With r2SCAN meta-GGA, we obtain for K2TiN2 [P-3m1, trigonal] (under biaxial strain of +1.2% in the (0001) plane) a density of states within about 0.2 eV of the Fermi energy of 0.471 states/eV per atom, a strain energy per atom of 2.937 meV per atom and a mean in-plane stress σ∥ (positive = tensile) of 2.113 GPa.
Calculations on SrNiPb2 [Cmcm, orthorhombic] with DFT (PBEsol) yield a density of states within about 0.2 eV of the Fermi energy of 0.607 states/eV per atom.